Calculated properties

zinc blende magnesium selenide by DD-r2SCANH with spin-orbit coupling -> calculated band gap 4.51 eV; vs expt.: band gap 4.0 eV (zincblende)
Cu7KS4 (space group P1, no. 1) by DFT-HSE06 -> calculated band gap 1.46 eV
rock salt strontium sulfide (space group Fm-3m, no. 225) by DFT-HSE06 -> calculated band gap 3.47 eV; vs expt.: band gap 4.3 eV (face-centred cubic)
MoSe11F72 (space group P-3, no. 147) by optB86b-vdW -> calculated band gap 4.03 eV
BaSb2O6 (space group P-31m) by DFT-HSE06 -> calculated band gap 4.88 eV
MgK4F6 (space group R-3c, no. 167) by DFT-HSE06 -> calculated band gap 8.47 eV
HgCu2SiSe2S2 (space group C2, no. 5) by DFT-HSE06 -> calculated band gap 1.23 eV
AlGa2InO6 (space group P-1, no. 2) by r2SCAN+rVV10 -> calculated band gap 3.05 eV
Sn6TiLa17O36 (space group P1, no. 1) by DFT-HSE06 -> calculated band gap 2.08 eV
TlBiS2 (thallium bismuth sulfide) (space group P21/c, no. 14) by DFT-HSE06 -> calculated band gap 1.72 eV; vs expt.: TlBiS2 (R-3m): band gap 0.4 eV
pyrochlore cadmium pyroniobate by DFT-HSE06 -> calculated band gap 3.61 eV
Al8Sb7N (space group F-43m, no. 216) by DFT-HSE06 -> calculated band gap 0.00 eV
HgAg2GeSe2S2 (space group C2, no. 5) by DFT-HSE06 -> calculated band gap 0.93 eV
AlNiTh (space group P-62m, no. 189) by DFT-r2SCAN -> calculated band gap 0.00 eV
La2Sn2O7 (lanthanum stannate) (space group P21/c, no. 14) by DFT-HSE06 -> calculated band gap 3.64 eV; vs expt.: La2Sn2O7 (cubic, Fd-3m): optical gap 3.93 eV (hydrothermal powder, 13 nm crystallites, from absorption edge, UV-vis diffuse reflectance)
CuGe2P3 (space group Cc, no. 9) by DFT-HSE06 -> calculated band gap 0.65 eV; vs expt.: CuGe2P3 (phase not stated): band gap 0.9 eV (298 K)
YAgTe2 (space group C2/m) by DFT-HSE06 -> calculated band gap 1.49 eV
garnet-type Ga3Na3Te2O12 by DFT-HSE06 -> calculated band gap 4.00 eV
monoclinic MoY2O6 by evGW0 -> calculated band gap 4.51 eV
Ti15Sr8Ba8GeO48 (space group Imm2, no. 44) by r2SCANh -> calculated band gap 3.14 eV
BaSb2B2O7 (space group R32, no. 155) by DFT-HSE06 -> calculated band gap 3.58 eV
Ca2SbH (space group P4/nmm) by DFT-r2SCAN -> calculated band gap 0.79 eV
Mn3Cs6Cl14 (space group P3, no. 143) by r2SCANh -> calculated band gap 1.32 eV
Rb24MgCd7I40 (space group I-4m2) by HSEsol -> calculated band gap 3.65 eV
Ag9Si2O11N (space group P1, no. 1) by TASK -> calculated band gap 1.14 eV
Al7GaO12 (space group R-3, no. 148), start: r²SCAN by GW (G0W0 from r2SCAN) -> calculated band gap 8.89 eV
SrIn2O4 (space group Pnma) by DFT-HSE06 -> calculated band gap 3.51 eV; vs expt.: band gap 3.6 eV (tunnel structure)
MoW (space group Cmmm, no. 65) by DFT-PBEsol -> calculated band gap 0.00 eV
Mg3Tl4F10 (space group I4/mmm, no. 139) by DFT-HSE06 -> calculated band gap 4.64 eV
Cd2Sn3O8 (space group C2/m) by DFT-HSE06 -> calculated band gap 2.91 eV
Mo4P7O24 (space group P-1, no. 2) by r2SCAN+U -> calculated band gap 1.05 eV
ZnCuCeP2 (space group P3m1, no. 156) by DFT-r2SCAN -> calculated band gap 0.00 eV